DFT results

[r2SCAN meta-GGA] monoclinic NaSH [P2₁/m]: shear modulus = 11 GPa, tensile modulus = 29 GPa
[r2SCAN meta-GGA] tetragonal Nb₇KO₉ [P4/mmm]: mean atomic volume = 12.8 Å3/atom
[r2SCAN+U] monoclinic Mn₉Cu₆O₂₀ [C2/m]: mean atomic volume = 10.4 Å3/atom
[r2SCAN+rVV10] (001) tetragonal Mg₄RbP₃ surface [P4/mmm]: E_vac − E_VBM = 2.74 eV
[r2SCAN meta-GGA] kesterite SnFeAg₂S₄: formation energy = -0.39 eV per atom [experiment: SnFeAg2S4 (phase not stated): formation enthalpy = -345.3 kJ/mol (298 K, EMF)]
[r2SCAN+rVV10, for the best-conducting or the mean polarisation] Sr2TaNb4O9 [P4/mmm]: photon energy for an interband contribution of 1 to the imaginary permittivity (light polarized along the best-conducting direction or polarization-averaged) = 0.63 eV
[G0W0@r2SCAN] orthorhombic TiSc₂O₅ [Cmc2₁]: calculated Eg,dir − Eg (G0W0, no excitonic effects) = 0.04 eV
[HSE06 hybrid DFT] monoclinic Ir₂RuTe₆ [C2/m]: ρ_calc = 9.85 g/cm³, signed distance to the hull of all other phases (positive above) = 20 meV per atom
[HSE06 hybrid DFT] rhombohedral Ga₂Mg₃Se₆ [R3]: total magnetic moment per atom = 0.00 μ_B/atom
[r2SCAN meta-GGA] rhombohedral SnAg₃Te₃ [R3̄]: shear modulus = 6 GPa, tensile modulus = 16 GPa
[r2SCAN meta-GGA] BaZnOTe [P63mc]: r2SCAN-BTE phonon thermal conductivity at room temperature, maximised over all directions = 5.35 W m-1 K-1, κL(isotopically pure)/κL(natural) − 1 (r2SCAN, 300 K) = 1.3 %
[r2SCAN meta-GGA] orthorhombic Ga₂MgGeN₄ [Pmn2₁]: formation energy = -0.69 eV per atom
[r2SCAN meta-GGA] (101̄2) hexagonal GaPtMg₂ surface [P6₃/mmc]: surface energy γ = 1.19 J m⁻²
[Meep, on r2SCAN+rVV10 with the gap of HSE06] monoclinic HgAg₂GeTe₃S [Cm]: wire-grid extinction ratio (ER) at λ = 193 nm = 23.1 dB, 193 nm transmittance as a wire-grid polarizer = 29 %
[AMSET without the carriers' screening of phonons (r2SCAN's bands fitted to HSE06's, with spin-orbit coupling)] Bi4Te3S3 [R3m]: polar optical phonon (POP) fraction of intrinsic hole scattering at 600 K = 87 %, AMSET peak σS² along the most favorable axis divided by σS² along the least favorable axis at equal p-type doping and 600 K = 2.4, maximum p-type power factor along the best axis at 600 K from AMSET = 6.3 μW/(cm K²), AMSET-predicted p-type electrical conductivity at a carrier density of 10¹⁹ cm⁻³ and T = 600 K = 73 S/cm, μh (p = 10¹⁹ cm⁻³, 600 K, AMSET) = 22 cm²/Vs
[r2SCAN+rVV10] (101̄3) hexagonal LiSiB surface [P6₃mc] (remark: may be polar): surface energy γ = 1.72 J m⁻²
[PBE0] orthorhombic TmSmO₃ [Pnma]: static dielectric constant κ = 40.3
[r2SCAN meta-GGA] tetragonal BiGa₂Ca₅ [I4/mcm]: calculated band gap = 0.00 eV
[G0W0@r2SCAN] cubic ordered Mg₀.₇₅Zn₀.₂₅Se [P4̄3m]: calculated Eg,dir − Eg (G0W0, no excitonic effects) = 0.00 eV
[r2SCAN+rVV10] TlEr3Te2 [C2/m] (remark: 4f moments left out): total magnetic moment per atom = 0.00 μ_B/atom
[HSE06 hybrid DFT] CaAl2O4 [P21], temperature: 300: lattice thermal conductivity along the most conductive direction at room temperature from the Boltzmann transport equation with HSE06 = 2.65 W m-1 K-1, average lattice thermal conductivity without isotope scattering at room temperature from the Boltzmann transport equation using HSE06 = 2.33 W m-1 K-1, four-phonon scattering fraction for heat-carrying phonons at room temperature (BTE, HSE06) = 13.7 %, phonon MFP at 50% of cumulative κL at room temperature from the HSE06 Boltzmann transport equation = 11.1 nm, lattice thermal conductivity κa at room temperature (Boltzmann transport, HSE06 hybrid functional) = 2.51 W m-1 K-1, HSE06-BTE κl ∥ b at room temperature = 2.16 W m-1 K-1
[Boltzmann equation in r2SCAN] chalcopyrite SnMgAs₂ [I4̄2d]: wave-like tunneling fraction of the lattice thermal conductivity at room temperature from the Boltzmann transport equation with r2SCAN = 1.00 %, lattice thermal conductivity anisotropy ratio κ_max/κ_min at room temperature (BTE, r2SCAN) = 1.05, minimum over directions of the lattice thermal conductivity κl at room temperature from r2SCAN Boltzmann transport = 13.71 W m-1 K-1, average phonon broadening relative to mode frequency at room temperature from the BTE with the r2SCAN functional = 0.70 %, r2SCAN BTE lattice thermal conductivity at room temperature, averaged over x, y and z = 13.95 W m-1 K-1
[r2SCAN meta-GGA] (021) orthorhombic Sc₂YS₄ surface [Cmmm]: surface energy γ = 0.66 J m⁻²
[r2SCAN meta-GGA] orthorhombic ZrTe₅ [Cmcm]: current spin polarisation (positive for majority spin) = 0.00 %, lowest plasma frequency ωp along any direction = 0.15 eV, largest principal value of the plasma frequency tensor = 0.94 eV, ρλ = 459.8 10⁻¹⁶ Ω m², minimum ρλ over the transport axes = 291.4 10⁻¹⁶ Ω m², vF (rms) = 4.33 10⁵ m/s
[r2SCAN meta-GGA] rhombohedral AlFe₃Mn₄ [R3̄m]: shear modulus = 43 GPa, tensile modulus = 108 GPa
[HSE06 hybrid DFT] Cu2CdSiSe2S2 [C2]: calculated smallest direct gap = 1.89 eV, calculated band gap with SOC = 1.86 eV, ρ_calc = 4.84 g/cm³, signed distance to the hull of all other phases (positive above) = 7 meV per atom
[r2SCANh] tetragonal AgNdTe₂ [P4̄2₁m] (remark: without LO-TO splitting): highest Γ-point phonon frequency = 150 cm-1
[r2SCAN, quasi-harmonic to first order] rhombohedral perovskite AlPrO₃: average linear CTE at room temperature (r2SCAN) = 8.1 10⁻⁶/K, average linear thermal expansion coefficient from 300 to 1000 K calculated with r2SCAN = 9.7 10⁻⁶/K, Grüneisen γ (300 K, r²SCAN) = 1.70, constant-volume thermal pressure coefficient at room temperature from the r2SCAN functional = 4.83 MPa/K
[r2SCAN with independent particles and HSE06's gap, at long wavelengths] trigonal SnTi₂O₆ [P3̄1m], gap: HSE06, wavelength: 193, thickness: 500: static refractive index in the independent-particle approximation = 2.26, long-wavelength birefringence in the independent-particle approximation = 0.142
[HSE06 hybrid DFT] trigonal HfGa₅La₃O₁₄ [P321]: calculated band gap = 5.59 eV
[r2SCAN+rVV10] (114) tetragonal Sn₂InI₅ surface [I4/mcm]: surface energy γ = 0.19 J m⁻²
[r2SCAN+rVV10] orthorhombic perovskite RhTmO₃ (remark: 4f moments left out): total magnetic moment per atom = 0.00 μ_B/atom